Computed values

At the an index that was given by hand level, Re4CN (space group P-6m2, No. 187) (gap: HSE06, wavelength: 365, period: 100, width: 30, height: 150) (remark: with an index that was given by hand) shows a wire-grid polarizer transmittance at 365 nm of 58 %, an index of refraction of the film at 365 nm of 4.01 and a k_film(365 nm) of 2.47.